Simulation summary

Within DFT-PBEsol, wurtzite GaN with Gd on 33.3% of the cation sites ((0001) film at +2% biaxial strain, one quasi-random Ga32Gd16N48 cell, uniform polarization reversal through the layered hexagonal structure) is found to have a spontaneous polarization Ps (half the switched charge along c) of 97.3 μC/cm2.
Substitutional Cr on the La site (Cr_La) in A-type lanthanum oxide (charge -1, spin 2, about C1 symmetry, nucleus: Cr with 4 O at 2.00 to 2.11 Å, part of the defect and with the most spin) was studied in PBEsol on HSE06 geometries (remark: transition-metal guests' couplings missed their lab check; the orbital term is left out, and may be large), where its ⁵³Cr isotropic HFCC a_iso equals -3.21 MHz and its anisotropic hyperfine constant b of ⁵³Cr (A∥ = a + 2b) equals -3.76 MHz.
The band of the O-H stretch of hydrogen-bonded OH bonded to Si (the highest in wavenumber of 3 such; 3 modes per cell) at the reacting site after the step O-H* + HfCl4 → O-HfCl3* + HCl on 4H-SiC(0001), with one OH on each top Si atom (1.0 nm² cell) was studied in DFT-PBEsol (remark: not checked against measurements; an idealized termination; the product may have lower forms; rough, from few k-points), where its IIR per cell (in-plane, x + y) equals 1300 km/mol.
An O atom (bonded to 1 In, 1 Ga and 1 Zn; 2.70 Å from the defect) at interstitial H (charge -1; as H on metal; nearest metals Zn at 1.7 Å, Ga at 1.9 Å, Ga at 2.8 Å, In at 2.8 Å and Zn at 2.9 Å) in a-In–Ga–Zn–O with cation ratio In:Ga:Zn = 1:3:6 was studied in LAK on r2SCAN geometries (remark: such values missed their lab check; a learned potential made the glass; usually not the lowest form at this charge), where its ¹⁷O quadrupole coupling C_Q (eQV_zz/h) equals 3.54 MHz.
Within HSE06-D3(BJ)//r2SCAN+rVV10 with a ωB97M-V cluster correction, the etch step (*Si)3Si(OH) + HF(g) + H2O(g) → (*Si)2SiF(OH) + *SiH + H2O(g) (HF breaking the Si-Si back bond, with H2O as the proton's relay) on slab of Si(111) in which every first-layer atom is bonded to one OH (simulation box with 1.15 nm² in-plane area) (remark: not checked against measurements) is found to have a co-adsorption energy of the two reactant molecules (negative if bound) of -1.51 eV, an E_rxn (non-interacting products minus non-interacting reactants) of -0.84 eV, a reaction energy ΔEr (free reactants to adsorbed products, desorption excluded) of -1.35 eV and an energy required to desorb the volatile reaction product of 0.50 eV.
the aqueous etch step in which HF2⁻ breaks the Si-O bond of the Zr-silicate cluster SiF3-OZr(OH)3 (microsolvated by 3 extra waters, 1 mol/L etchant, associative route) was studied in ωB97M-V/SMD//B3LYP-D4 (remark: this method missed its lab check; includes the metal's uptake of water; the metal may hold too few waters; forms with a further bridge, which can be much lower, were left out), where its reactant complex (RC) electronic energy relative to infinitely separated reactants equals -123.4 kJ/mol, its electronic energy change from the separated reactants to the first transition state (forming the Si-F bond) equals -113.0 kJ/mol, its ΔE_elec of the first intermediate (adduct) vs. separated reactants equals -155.2 kJ/mol, its electronic energy of the second saddle point (H transfer) relative to the separated-reactant asymptote equals -119.0 kJ/mol, its electronic energy ΔE of intermediate 2 (adduct) referenced to the free reactants equals -135.2 kJ/mol and its electronic energy of the third transition state (formation of the Si–F bond) with respect to the isolated reactants equals -118.1 kJ/mol.
Within hybrid DFT (HSE06), the Al-vacancy pair (Al_Zn–V_In) in IGZO (space group No. 10) (with an ordered cation distribution, In sublattice site surrounded by 6 O at 2.19 Å on average, net spin moment 1 μB when the charge is +1 and 2 μB when it is 0, in a metastable geometry when it is +1) (remark: the same atoms are lower as another defect; may be a broken-symmetry spin state; one charge is never the lowest (negative U); the spin is unsure; the carrier changes its orbital on the way; from an extrapolated curve; such barriers missed their lab check, and real ones can be far lower) is found to have a Marcus barrier for hole capture in charge state 0 of 0.09 eV.
Within hybrid DFT (HSE06), near-interface V_Ge in a SiO2/Si0.75Ge0.25(001) stack (Si0.75Ge0.25 strained to the Si lattice) (at a depth of 4.7 Å in the Si0.75Ge0.25 from interface 2, with 1 Ge + 3 Si as nearest neighbors) (remark: one site in one model; the defect moves or rebonds away from this site; not converged with the cell's size; this method missed its lab check) is found to have a thermodynamic charge transition level ε(-1/-2) referenced to the Si0.75Ge0.25 valence band maximum of 0.81 eV, a distance below the Si0.75Ge0.25 CBM of the Fermi level at which charge states -1 and -2 have equal formation energy of 0.10 eV, a (-1/-2) charge transition level above the a-SiO2 VBM of 5.21 eV and a (-1/-2) charge transition level below the CBM of amorphous SiO2 of 2.26 eV.
Within r2SCAN on HSE06 geometries, the Sc-Y pair (Sc_Hf–Y_Zr) in ordered Hf0.5Zr0.5O2 (space group No. 7) (polar orthorhombic phase, Hf and Zr in alternate (001) planes, charge -1, spin 1/2, about C1 symmetry, nucleus: Hf with 7 O at 2.03 to 2.26 Å, 4.55 Å from the atom with the most spin) (remark: this charge is never the stable one) is found to have an atomic spin population (Voronoi partitioning) of 0.001 electrons.
Within r2SCAN on an unrelaxed geometry taken from a crystal, gaseous Ti(C5H4tBu)2Cl2 (from the crystal, s.g. P212121, 4 f.u./primitive cell) is found to have an E(S = 1) − E(S = 0) of 215 kJ/mol.
Within r2SCAN+rVV10 with HSE06 band edges, the Cl interstitial (Cl_i) in ordered Mg0.75Cd0.25Te (space group No. 215) (ordered alloy) (remark: a lower state may be missing; a further charge may be stable; the guest may have taken a host atom's site) is found to have an upper limit of the stable charge-state range of 1 e.
Hf0.5Zr0.5O2:(Y,P) in the polar Pca2₁ phase, on 6.25% and 6.25% of cation sites respectively (σ = 0, Hf14Zr14Y2P2O64 SQS (one configuration), homogeneous P reversal through Pbcm, O anions traversing the metal planes) was studied in DFT-PBEsol (remark: not checked against measurements), where its ΔEsw (switching barrier) equals 149.9 meV per formula unit, its ΔE between final and initial polarization states, E_final − E_initial, with dopants kept on their original sites equals 8.0 meV per formula unit and its spontaneous polarization Ps (half the switched charge along c) equals 81.1 μC/cm2.
Within harmonic transition-state theory on optB88-vdW//rev-vdW-DF2, the reaction CO* → C* + O* on Si-terminated tetragonal WSi2(112) precovered with 9.6 CO per nm² (1.24 nm² cell) (remark: the same calculation in rev-vdW-DF2 missed its lab check on clean surfaces' barriers; the layer has a lower arrangement that the search missed; the surface itself rearranges; the search may have missed a lower arrangement of the layer; may include a further rebuilding of the surface; the layer is metastable) is found to have a log10 of the reactive sticking probability at 300 °C, assuming no blocking by the layer of -8.0.
The etch step (*N)2(*NH)SiH + HF(g) + HF(g) → (*N)2SiHF···*NH2 + HF(g) (HF adding across the Si-N back bond (to *NH), with a second HF as the proton's relay) on β-Si3N4(0001) with 6.0 Si-H and 6.0 NH per nm² (simulation box with 1.50 nm² in-plane area) was studied in r2SCAN+rVV10, where its vacuum-referenced energy of the slab's highest occupied state after reaction and desorption of any volatile product equals -5.47 eV, its E_LUMO − E_vac of the slab (after the step, any gaseous product desorbed) equals -0.91 eV and its change in outward dipole moment per cell after the reaction step and removal of any gaseous product, relative to the surface before the step equals -0.27 e Å.
Within HSE06 on r2SCAN geometries, an O atom (bonded to 3 In and 1 Zn; 2.64 Å from the defect) at an O vacancy (charge 0; the missing O was bonded to 2 In and 2 Zn; nearest metals Zn at 1.4 Å, Zn at 1.5 Å, In at 2.4 Å, In at 2.6 Å and Zn at 3.6 Å) in a-In–Ga–Zn–O with cation ratio In:Ga:Zn = 3:1:1 (remark: such values missed their lab check; a learned potential made the glass) is found to have a ¹⁷O quadrupole coupling C_Q (eQV_zz/h) of 2.74 MHz.
Within hybrid DFT (HSE06), C interstitial in an Ru(0001)/amorphous Al2O3/Ru(0001) stack (1.1 Å from the terminating plane of the electrode at interface 1, density per area 10.5×10¹³ cm⁻²) (remark: one site in one model; run without spin; only its sign was checked against measurements) is found to have a change in n-type Schottky barrier height, ΔSBH_n (positive with rising EWF) of 0.06 eV.
Within HSE06-D3(BJ), the band of the symmetric C-H stretch of CH3 bonded to N (6 modes per cell) at the reacting site after the step Hf(NMe2)4 → Hf(NMe2)3* + NMe2* on bare AlN(10-10) (computational cell 0.9 nm² in area) (remark: the product may have lower forms) is found to have an intensity-weighted harmonic frequency ΣI_iω_i/ΣI_i of 2974 cm-1.
Within r2SCAN ΔSCF on r2SCAN+rVV10 geometries, a surface O atom (bonded to 2 Hf; accepting an H bond from N; 0.8 Å below the adsorbate-free surface's top heavy atom) beside reacted Sn(NMe2)4 (turned into C8H25N4Sn (with H from the slab, on Hf and O)) on HfO2(001) (monoclinic, hydroxylated, bridging OH at 7.6 nm⁻²) (surface coverage 0.95 nm⁻²) (remark: its lab check passed, but had no case like this; other products may be lower) is found to have a BE(O 1s) relative to E_vac of the surface prior to adsorption (single-line experimental calibration) of 534.48 eV, an O 1s relative binding energy (substrate line set to zero) of -0.82 eV, an initial-state term of ΔEB(O 1s) relative to the substrate line of -0.81 eV and a core-hole screening contribution to the O 1s BE shift relative to the substrate signal of -0.01 eV.
The Ga-Ge pair (Ga_Si–Ge_Si) in α-quartz silica (charge 0, spin 1/2, about C1 symmetry, nucleus: Si with 4 O at 1.60 to 1.62 Å, 3.62 Å from the atom with the most spin) was studied in hybrid DFT (HSE06) (remark: HSE06, which gave the structure, may spread the hole too far), where its atomic spin population (Voronoi partitioning) equals 0.000 electrons.
Within optB88-vdW//rev-vdW-DF2, Mo(C6H6)(CO)3* on NH-precovered Mo(110), 9.1 NH nm⁻² (slab area 1.75 × 10⁻¹⁴ cm² per cell) (remark: the same calculation in rev-vdW-DF2 missed its lab check on clean surfaces; the layer rearranges into a lower form than its reference) is found to have an adsorption energy ΔE_ads (exothermic negative) of -3.49 eV.
Within r2SCAN+rVV10, the band of the symmetric Pt-C stretch of CH3 bonded to Pt (one mode per cell) at the reacting site after the step Pt(MeCp)Me3 → Pt(MeCp)Me2* + Me* on clean Ir(111) surface (computational cell 1.0 nm² in area) (remark: not checked against measurements; other bonds also changed, which the equation doesn't show; the product may have lower forms) is found to have an IIR per cell (E ⊥ surface) of 0.1 km/mol.
Within RPBE//rev-vdW-DF2, Mo(N(CH3)2)4/Mo5Si3(110) (Si-terminated) (remark: the same calculation in rev-vdW-DF2 missed its lab check; some starts fell apart, so it may be short-lived) is found to have an adsorption energy ΔE_ads (exothermic negative) of 0.01 eV and an E_f (vs. Mo(s), CH4(g), NH3(g), H2(g)) of 10.94 eV.
Within RPBE//rev-vdW-DF2, H2 adsorbed on Ni-terminated δ-Ni2Si(100) (axes b < a < c) precovered with 5.7 SiCl per nm² (slab area 1.05 × 10⁻¹⁴ cm² per cell) (remark: the same calculation in rev-vdW-DF2 missed its lab check on clean surfaces) is found to have an adsorption energy ΔE_ads (exothermic negative) of -0.05 eV and a change in adsorption energy relative to the clean surface (positive = weaker binding) of 0.32 eV.
Within harmonic transition-state theory on r2SCAN+rVV10//rev-vdW-DF2, the surface reaction Al(CH3)F* → Al(CH3)* + F* on RhAl (110), Al/Rh-terminated, carrying 6.9 Al(CH3) per nm² beforehand (slab area 1.01 × 10⁻¹⁴ cm² per cell) (remark: the same calculation in rev-vdW-DF2 missed its lab check on clean surfaces' barriers; the surface itself rearranges; the layer rearranges into a higher form than its reference, and a lower one may exist; the saddle has no imaginary mode on a rigid slab) is found to have a log10 of the reverse rate constant in s⁻¹ at 300 °C, per site at unit coverages of 1.1.